Simulation summary

(RPA+rSE)@PBEsol//r²SCAN+rVV10 gives the reaction NH2(surface) + HBr(g) → Br(surface) + NH3(g) on AlN(10$\bar{1}$0):NH$_2$,H (one NH$_2$ per top Al, one H per top N) with 4.3 NH$_2$ nm⁻² → Br (in-plane supercell area: 0.93 nm2) (remark: not checked against measurements) a ΔE$_r$ averaged over coverage from 0 to this value of -0.86 eV.
B2GP-PLYP-D3(BJ)//ωB97X-D3(BJ) gives the gas-phase dissociative ionization e⁻ + GaMe2(iPr-amd) → GaMe2⁺ + iPr-amd + 2 e⁻ (iPr-amd: N,N'-diisopropylacetamidinato) (remark: not checked against measurements) a thermodynamic threshold (T = 0 K) of 10.37 eV.
detailed balance with unit sticking on rev-vdW-DF2 gives surface-bound AlClF$_2$ on aluminum-terminated NiAl(100) (remark: this method missed its lab check on binding energies) a common logarithm of the desorption rate coefficient k$_{des}$ in s⁻¹ at 200 °C of -11.2, a common logarithm of the desorption rate coefficient k$_{des}$ in s⁻¹ at 300 °C of -6.3 and a common logarithm of the desorption rate coefficient k$_{des}$ in s⁻¹ at 400 °C of -2.9.
r²SCAN on PBEsol geometries predicts that fluorine atoms inserted at random interstitial positions in CuAl$_2$ (copper dialuminide) (I4/mcm, no. 140) (2.9 for every 100 atomic sites of the perfect crystal) has an approx. Cu share of PDOS(E$_F$) of 55 %, an approx. Al share of PDOS(E$_F$) of 45 % and an approx. F share of PDOS(E$_F$) of 0.0 %.
r²SCAN+rVV10 predicts that the Wulff shape of β (C2/m) Ga2O3 (with water at a chemical potential of -1.5 eV from a free molecule's energy at 0 K, built from the faces (-201), (001), (010), (100)) (remark: not checked against measurements) has a fractional surface area of the (100) facets of 36 %, a fractional surface area of the (001) facets of 24 %, a fractional surface area of the ($\bar{2}$01) facets of 15 % and a fractional surface area of the (010) facets of 26 %.
DFT-r2SCAN predicts that interstitial Ru in PbZrO3 (Pbam) (remark: a lower state may be missing; the spin is unsure) has a Ru site-projected magnetic moment inside the PAW augmentation sphere, defect charge +5 of 1.98 Bohr magnetons and a Ru site-projected magnetic moment inside the PAW augmentation sphere, defect charge +1 of 0.60 Bohr magnetons.
r²SCAN ΔSCF on r²SCAN+rVV10 geometries gives a C atom (in C2H6N; bonded to 3 H and N; one of 2 alike) of the adsorbed product of the step SiMe3* → SiMe2* + Me* (earlier: SiMe3(NMe2) dissociates at its bond to NMe2) on Rh(111) (clean surface) (adsorbed at a surface density of 1.01 × 10¹⁴ per cm²) (remark: not checked against measurements; the product may have lower forms) a core-level C 1s binding-energy shift (relative to C bonded to 3 H and N in gaseous SiMe3(NMe2), after adding the adsorbate-free surface's work function) of -0.98 eV, an initial-state term of the carbon 1s core-level shift (CLS) after adding the adsorbate-free surface's work function, taking carbon bonded to 3 H and N in an isolated (CH₃)₃SiN(CH₃)₂ molecule as zero of 1.71 eV and a relaxation contribution to the C 1s XPS chemical shift (referenced to C with 3 H and one N as bonded neighbors in TMSDMA vapor, work function of the surface before adsorption added) of -2.69 eV.
r²SCAN+rVV10 gives a surface Ti atom (bonded to 5 N, and to F of the adsorbate; 0.1 Å below the adsorbate-free surface's top heavy atom; one of 2 alike) beside intact adsorbed CH2F2 on TiN(100) (clean surface) (adsorbed at a surface density of 0.86 × 10¹⁴ per cm²) a Ti-N bond length (min) of 2.01 Å, a longest Ti–N bond length of 2.12 Å and a titanium–fluorine bond distance to the adsorbate of 2.54 Å.
LAK ΔSCF on r²SCAN geometries gives a Ga atom (with a share of the trapped electrons; neighbours O at 1.89, 1.90 and 2.06 Å; nearest metal Ga at 2.43 Å; 1.8 Å from the defect) at an O vacancy (charge 0; the missing O was bonded to 3 Ga; nearest metals Ga at 1.3 Å, Ga at 1.8 Å, Ga at 2.9 Å, Zn at 3.4 Å and Ga at 3.5 Å) in amorphous Ga-Zn-O with Ga:Zn = 2:1 (remark: not checked against measurements; a learned potential made the glass; includes a lasting rearrangement of the glass) a Ga 2p BE shift vs. mean Ga BE of the defect-free film of -0.48 eV.
HSE06 ΔSCF gives an O atom (bonded to 2 Si at 1.63 to 1.66 Å with an angle of 133°; 3.6 Å from the defect's centre; 0.8 Å into the amorphous SiO2 from the Si/SiO2 interface at the channel's upper face) at a Si dangling bond (backed by three Si) (charge 0; spin moment 1 μB; 0.5 Å into the Si from the Si/SiO2 interface at the channel's upper face) in a stack of (001) silicon with Al$_2$O$_3$ over an interlayer of SiO$_2$ (remark: atoms' shifts narrowly missed their lab check; one small model of the interface; the mean of any spin-split line) an O 1s BE shift vs. the same atom without the defect of -0.01 eV.
DFT-PBEsol predicts that the band of the symmetric B-H stretch of BH2 bonded to two Ge (one mode per cell) at the reacting site after the step B2H6(g) → BH3* + BH3(g) (at two bonded surface atoms (bare Ge and bare Ge)) on Si(110) with adsorbed H covering the rest of the surface (slab model with a cell area of 1.3 nm²) (remark: the product may have lower forms) has a harmonic normal-mode frequency of 2477 cm-1.
r²SCAN+rVV10 predicts that a free-standing (101) film of 6 cation layers cut from tetragonal (P42/nmc) HfO2 (indexed on a 3.6 × 3.6 × 5.2 Å cell, with 2 H2O taken up on each face, doped with 2 La for Hf and 1 O vacancy per 45 Å² cell, dopants in the second cation layer at the face with the lower vacuum level before doping) (remark: not checked against measurements) has a solution energy (hexagonal La$_2$O$_3$ consumed, monoclinic HfO$_2$ formed) of -0.137 eV per La.
transition-state theory with Eckart tunneling on PW6B95-D3(BJ)//ωB97X-D3(BJ) predicts that the ligand redistribution HfF$_4$(g) + BBr$_3$(g) → HfBrF$_3$(g) + BBr$_2$F(g) (remark: not checked against measurements; part of the path wasn't followed, so the barrier may be higher; overstated, as the saddle lies below the reactants) has a log10(k$_∞$/cm³ molecule⁻¹ s⁻¹) at 100 °C of -13.2, a log10(k$_∞$/cm³ molecule⁻¹ s⁻¹) at 200 °C of -13.4, a log10(k$_∞$/cm³ molecule⁻¹ s⁻¹) at 300 °C of -13.6 and a log10(k$_∞$/cm³ molecule⁻¹ s⁻¹) at 400 °C of -13.6.
r²SCAN+rVV10 predicts that SiHCl$_3$ on the unpassivated (111) face of bixbyite-phase In$_2$O$_3$ (coverage 0.56 × 10¹⁴ cm⁻², molecular state) (remark: not checked against measurements; at best metastable, as a reacted form is lower in r2SCAN+rVV10) has an E$_{ad}$ (negative values indicate attraction to the surface) of -1.39 eV.
LAK on r²SCAN geometries predicts that a Zn atom (bonded to 3 O; to 4 O without the defect; 3.96 Å from the defect) at interstitial H (charge -1; as a hydroxyl; nearest metals Zn at 2.4 Å, Zn at 2.5 Å, Zn at 2.5 Å, Zn at 2.6 Å and Ga at 2.8 Å) in amorphous Ga-Zn-O with Ga:Zn = 1:5 (remark: such values missed their lab check; a learned potential made the glass; metals trap two of the electrons, and in HSE06 such forms are almost never as stable as charge +1; includes a lasting rearrangement of the glass) has a ⁶⁷Zn quadrupole coupling C_Q (eQV_zz/h) of 49.8 MHz.
r²SCAN ΔSCF gives a pair made of a substitutional Al impurity at the Zr site and a substitutional Al impurity at the Zr site (Al$_{Zr}$–Al$_{Zr}$) in baddeleyite (zirconium oxide) (charge -2, atom: O with 1 Al at 1.92 Å and 2 Zr at 2.13 to 2.16 Å, 1.9 Å from the defect) (remark: such values missed their lab check) an O 1s BE shift referenced to the same crystallographic site in the pristine host of -0.88 eV, an O 1s binding energy minus its site-averaged value in the defect-free lattice of -0.65 eV, an initial-state contribution to the O 1s core-level shift relative to the same site in the perfect crystal of -0.96 eV and a ΔE$_B$(O 1s) due to final-state effects (vs. the same site in the pristine host) of 0.08 eV.